When polar orthorhombic (Pca21) ZrO2 with Mg on 6.25% of the cation sites and compensating vacancies on 3.12% of the O sites ((001) film at 0% biaxial strain, one quasi-random Zr30Mg2O62 cell) is calculated with r2SCAN+rVV10 (remark: the polar phase is strongly distorted), the average AIM (Bader) charge of Zr is 2.69 e.